We ran PBEsol on the (101) surface of Nb2Cu [I4/mcm] (9.5 Å film) and found that its surface energy is 2.53 J/m².
When the (112̄0) ordered Cd₀.₇₅Hg₀.₂₅S₀.₅Te₀.₅ surface [No. 156] (6.5 Å film) is calculated with PBEsol, the surface energy is 0.23 J/m².
We ran HSE06 on the (101̄0) Ti₂Ge surface [No. 189] (6.0 Å film) (remark: doubtful: it includes the strain energy of another functional's geometry) and found that its surface energy is 2.43 J/m².
We ran HISS on the (11-20) surface of HfAuZn4 [P6/mmm] (8.6 Å film) (remark: doubtful: it includes the strain energy of another functional's geometry) and found that its surface energy is 1.36 J/m².
When the (001) BaCuBSe₃ surface [No. 12] (21.2 Å film) is calculated with r2SCAN, the surface energy is 0.16 J/m².
When the (010) Ga₂Al₂NP₃ surface [No. 8] (9.1 Å film) is calculated with r2SCAN (remark: doubtful: the cell isn't fully relaxed), the surface energy is 0.78 J/m².
When the (110) RhCoZnSn surface [No. 216] (8.6 Å film) is calculated with LDA (remark: doubtful: it includes the strain energy of another functional's geometry), the surface energy is 1.58 J/m².
When the (100) surface of SrS3 [Aea2] (13.5 Å film) is calculated with HISS (remark: doubtful: it includes the strain energy of another functional's geometry), the surface energy is 0.30 J/m².
When the (010) surface of W4Mo2C3 [Cm] (18.0 Å film) is calculated with r2SCAN, the surface energy is 3.21 J/m².
When the (110) surface of galena (PbS) (10.4 Å film) is calculated with LDA (remark: doubtful: it includes the strain energy of another functional's geometry), the surface energy is 0.64 J/m².
We ran PBEsol on the (100) Mn₂AlSi surface [No. 139] (5.6 Å film) and found that its surface energy is 2.00 J/m².
When the (100) MoAl₄ surface [No. 87] (16.4 Å film) is calculated with HISS (remark: doubtful: it includes the strain energy of another functional's geometry), the surface energy is 2.00 J/m².
We ran HSE06 on the (001) Pd₈AuIn₂ surface [No. 12] (12.1 Å film) (remark: doubtful: it includes the strain energy of another functional's geometry) and found that its surface energy is 1.41 J/m².
We ran PET-OMAD-S (machine-learned potential) on the (110) Li₂MgIn surface [No. 225] (9.4 Å film) and found that its surface energy is 0.66 J/m².
When the (010) ordered Mg₀.₅Cd₀.₅S₀.₂₅Te₀.₇₅ surface [No. 8] (6.7 Å film) is calculated with PET-OMAD-S+D3(BJ) (machine-learned potential), the surface energy is 0.56 J/m².
When the (100) CaPtGe surface [No. 44] (10.8 Å film) is calculated with r²SCAN+rVV10 (remark: doubtful: it includes the strain energy of another functional's geometry), the surface energy is 1.32 J/m².
When the (100) surface of HfNi2Si2 [I4/mmm] (5.6 Å film) is calculated with r2SCAN, the surface energy is 2.42 J/m².
We ran HSE06 on the (112̄0) Ru₃Pt₂Ni surface [No. 156] (6.8 Å film) (remark: doubtful: it includes the strain energy of another functional's geometry) and found that its surface energy is 2.69 J/m².
We ran HISS on the (001) ZrPdIn₂ surface [No. 63] (10.4 Å film) (remark: doubtful: it includes the strain energy of another functional's geometry) and found that its surface energy is 1.61 J/m².
We ran r2SCAN on the (10-10) surface of La3As2S [P-3m1] (11.1 Å film) and found that its surface energy is 1.59 J/m².
When the (100) surface of Be2HgZn3S6 [C2] (11.1 Å film) is calculated with PET-MAD-S 1.6+D3(BJ) (machine-learned potential), the surface energy is 0.72 J/m².
We ran r2SCAN on the (110) surface of V2Sn [I4/mmm] (9.1 Å film) and found that its surface energy is 1.52 J/m².
When the (010) Pb₄SnS₄Se surface [No. 8] (6.3 Å film) is calculated with LDA (remark: doubtful: it includes the strain energy of another functional's geometry), the surface energy is 0.65 J/m².
We ran PET-OMat-S (machine-learned potential) on the (010) MgBe₂S₃ surface [No. 9] (10.9 Å film) and found that its surface energy is 0.54 J/m².
When the (010) MgHf₅N₆ surface [No. 12] (4.7 Å film) is calculated with r2SCAN, the surface energy is 3.57 J/m².
We ran PBEsol on the (010) RhNi₃Si₂ surface [No. 26] (13.8 Å film) and found that its surface energy is 2.44 J/m².
We ran r²SCAN+SOC on the (11-20) surface of YTlSSe [P63mc] (8.0 Å film) (remark: doubtful: it includes the strain energy of another functional's geometry) and found that its surface energy is 0.60 J/m².
When the (11-20) surface of HfTiNbN3 [P3m1] (7.7 Å film) is calculated with SevenNet-0 (machine-learned potential), the surface energy is 2.08 J/m².
When the (001) Rb₂CdF₄ surface [No. 139] (6.9 Å film) is calculated with LDA (VWN) (remark: doubtful: it includes the strain energy of another functional's geometry), the surface energy is 0.26 J/m².
We ran PBEsol+D3(BJ) on the (010) ordered In₀.₆Al₀.₄P₀.₆Sb₀.₄ surface [No. 8] (4.2 Å film) (remark: doubtful: it includes the strain energy of another functional's geometry) and found that its surface energy is 0.76 J/m².
When the (110) Ti₂NbCN₂ surface [No. 107] (6.4 Å film) is calculated with PET-OMat-S (machine-learned potential), the surface energy is 1.14 J/m².
When the (110) Ti₃GeC surface [No. 63] (6.0 Å film) is calculated with SevenNet-l3i5 (machine-learned potential), the surface energy is 2.00 J/m².